DFT results

Compound & Symmetry & System & Method & Result \\
\hline
spinel AgIn$_5$S$_8$ & - & (001) plane strained biaxially by +1% & SevenNet-0 (machine-learned potential) & strain energy E$_s$ 0.447 meV atom⁻¹; avg. in-plane stress (+ = tension) 0.303 GPa \\
orthorhombic YScAlN$_3$ & #44 & - & mBJ & directional harmonic mean hole mass ⟨1/m$_h$*⟩⁻¹ 0.493 m_0 \\